DFT results

| Compound | Space group | Case | Method | Remark | Result |
|---|---|---|---|---|---|
| Ag1 Mg4 Pt2 | R-3m, no. 166 | Ag-site Cd, 1 in every 4 substituted | r2SCAN | - | DOS within ~0.4 eV of EF 0.329 states/eV per atom |
| Au1 Ba1 Ge1 | P213, no. 198 | - | HISS | - | DOS within ~0.4 eV of EF 0.385 states/eV per atom |
| C1 Ga1 V2 | P63/mmc, no. 194 | vanadium-site Au, 1 in every 16 substituted | r2SCAN | - | DOS within ~0.4 eV of EF 0.593 states/eV per atom |
| Ag5Pb2O6 | P-31m | neutral B interstitial, 26-atom cell | HSE06 | - | DOS within ~0.4 eV of EF 0.045 states/eV per atom |
| B1 Ge3 Ta5 | P63/mcm, no. 193 | neutral missing Ge atom, 36-atom supercell | BEEF-vdW | - | DOS within ~0.4 eV of EF 0.423 states/eV per atom |
| Mg1 Pd1 Si2 Sr1 | I-4m2, no. 119 | neutral missing Pd atom, 25-atom supercell | LDA | - | DOS within ~0.4 eV of EF 0.338 states/eV per atom |
| B2 Mg1 Ru2 | P4/mbm, no. 127 | Ru-site Cu, 1 in every 12 substituted | HSEsol | - | DOS within ~0.4 eV of EF 0.180 states/eV per atom |
| γ-trititanium pentaoxide | - | O-site F (site 1 of 3), 1 in every 20 substituted | r2SCAN | doubtful: the average over energy may be far from the value at the Fermi level itself, and can even change the other way | DOS within ~0.4 eV of EF 0.678 states/eV per atom |
| Ag1 Au1 Sr1 | Pnma, no. 62 | Sr-site Ba, 1 in every 8 substituted | PBEsol | - | DOS within ~0.4 eV of EF 0.345 states/eV per atom |
| Sc2ZrGa9 | P4/mmm | neutral B interstitial, 48-atom cell | LDA | - | DOS within ~0.4 eV of EF 0.362 states/eV per atom |
| Ag1 Pd2 Se4 | Fd-3m, no. 227 | neutral Ag-on-Pd antisite defect, 56-atom supercell | r2SCAN | - | DOS within ~0.4 eV of EF 0.487 states/eV per atom |
| Ir2 V1 W1 | P4/mmm, no. 123 | neutral interstitial H atom, 32-atom supercell | rMS-RPBEl | - | DOS within ~0.4 eV of EF 0.705 states/eV per atom |
| Ag7 Au4 | P-6m2, no. 187 | Au-site Cd (11-fold site), 1 in every 16 substituted | optB88-vdW | - | DOS within ~0.4 eV of EF 0.286 states/eV per atom |
| Al7 Ga5 | C2/m, no. 12 | - | HSE03 | - | DOS within ~0.4 eV of EF 0.363 states/eV per atom |
| Cu3 Mo1 Ti4 | P4/mmm, no. 123 | Mo-site Mn, 1 in every 4 substituted | SOGGA11 | - | DOS within ~0.4 eV of EF 1.129 states/eV per atom; spin polarization P close to the Fermi level 3.23 %; cell spin magnetic moment 6.012 Bohr magnetons |
| Ca1 Ge2 Ni1 Sn1 | Fmm2, no. 42 | - | PBEsol | - | DOS within ~0.4 eV of EF 0.365 states/eV per atom |
| 1T-hafnium(IV) telluride | P-3m1, no. 164 | Hf-site Ga, 1 in every 9 substituted | HSE06 | - | DOS within ~0.4 eV of EF 0.188 states/eV per atom |
| Mn2 Pd9 Zr1 | P4/mmm, no. 123 | neutral missing Pd atom (site 3 of 4), 24-atom supercell | mBEEF | - | DOS within ~0.4 eV of EF 0.622 states/eV per atom; spin polarization P close to the Fermi level -5.08 %; cell spin magnetic moment 18.09 Bohr magnetons; highest spin moment of any atom 4.207 Bohr magnetons |
| ZrFeZn4 | F-43m | - | PBEsol | - | DOS within ~0.4 eV of EF 0.241 states/eV per atom |
| Mo2 Nb1 Si8 W1 | I4/mmm, no. 139 | neutral missing Si atom (next to 1 Mo, 2 Nb, 5 Si and 2 W), 24-atom supercell | SCAN+rVV10 | - | DOS within ~0.4 eV of EF 0.373 states/eV per atom |
| Al5 Ir1 | I4/mcm, no. 140 | - | BLYP | - | DOS within ~0.4 eV of EF 0.315 states/eV per atom |
| Mg5 Pt1 Zn4 | P4/mmm, no. 123 | Mg-site Al (next to 6 Mg and 8 Zn), 1 in every 20 substituted | rev-vdW-DF2 | doubtful | DOS within ~0.4 eV of EF 0.288 states/eV per atom |
| Ge2 Pd1 Rh1 Sr1 | P4/nmm, no. 129 | neutral interstitial N atom, 30-atom supercell | rev-vdW-DF2 | - | DOS within ~0.4 eV of EF 0.395 states/eV per atom |
| Al1 Au1 | P-6m2, no. 187 | Al-site In, 3.7% In-doped | r²SCAN+D4 | - | DOS within ~0.4 eV of EF 0.285 states/eV per atom |